Q: What does DFT-PBE give for a Bi(Te) center (next to 3 Re) in Re3MoS4Te4 [No. 160] (on 1 of 8 sublattice sites)?
A: The lattice parameter a is 7.285 Å, the c lattice constant is 17.53 Å, the mean dopant-site bond length (CN = 3) is 2.899 Å and the relative variation of the volume per atom is 1.065 %.

Q: What does vdW-DF-cx give for a neutral Te interstitial in BiSbSeTe2 [R3m] (35-atom cell, from the pure elements) (remark: doubtful: it includes the strain energy of another functional's geometry)?
A: The E_f is 2.91 eV.

Q: What does WC give for ZnNaSb [No. 129]?
A: The density of states within about 0.2 eV of the Fermi energy is 0.077 states/eV per atom.

Task: estimate the DFT-PBEsol result for a Hf(Zr) center (next to 6 N) in Zr5C2N3 [No. 166] (with 20% hafnium).
Answer: density of states within about 0.4 eV of the Fermi energy 0.249 states/eV per atom

Q: What does PET-OMAD-S (machine-learned potential) give for the (010) surface of orthorhombic PtSi [Pnma] (9.0 Å film)?
A: The surface energy is 1.69 J/m².

Task: estimate the optB88-vdW result for a (11-20) slab of Nb2CN [No. 187] (6.0 Å thin film).
Answer: density of states within about 0.2 eV of the Fermi energy 0.642 states/eV per atom

Q: What does DFT-PBE give for a (101) slab of Tl2Au [No. 140] (9.1 Å thin film) (remark: doubtful)?
A: The density of states within about 0.2 eV of the Fermi energy is 0.453 states/eV per atom.

Task: estimate the DFT-PBEsol result for a (001) slab of BiSb [No. 13] (12.8 Å thin film).
Answer: mean distance to the closest neighbouring atom 2.932 Å, height difference between the highest and lowest nuclei in the film 9.438 Å and minimum interatomic distance 2.873 Å

Q: What does DFT-PBE give for Hf2GeSiO8 [No. 119]?
A: The theoretical largest spacing between adjacent energy levels near the Fermi level is 4.899 eV and the theoretical ε(lowest unoccupied) − ε(highest occupied) is 4.899 eV.

Q: What does DFT-PBE give for a Sc(Nb) center in NbSiC2 [No. 186] (on 1 of 8 sublattice sites) (remark: doubtful: it includes the strain energy of another functional's geometry)?
A: The substitutional energy is -0.67 eV.

Q: What does DFT-PBE give for the (100) surface of LaMnAs [P4/nmm] (6.0 Å film) (remark: doubtful)?
A: The work function φ is 2.61 eV.

Q: What does HSE06@PBE give for a sheet of WSSe [No. 8] (2 monolayers)?
A: The ionisation energy is 5.24 eV.

Task: estimate the r2SCAN+rVV10 result for Bi2CoAlO6 [Pmm2] (remark: not the ground state).
Answer: maximum spin magnetic moment on a single atom 2.977 μB

Q: What does DFT-PBEsol give for the (100) surface of KCoMnAs2 [I-4m2] (7.6 Å film)?
A: The work function φ is 3.79 eV.

Task: estimate the AM05 result for Al2In3N5 [No. 160].
Answer: theoretical largest spacing between adjacent energy levels near the Fermi level 0.408 eV and theoretical ε(lowest unoccupied) − ε(highest occupied) 0.408 eV
Experiment gives Al0.40In0.60N (alloy, P63mc) an optical gap of 2.3 eV (film, 298 K, apparent gap, high residual carrier concentration, optical transmittance).

Task: estimate the DFT (LDA) result for MoTiC [No. 156].
Answer: density of states within about 0.4 eV of the Fermi energy 0.620 states/eV per atom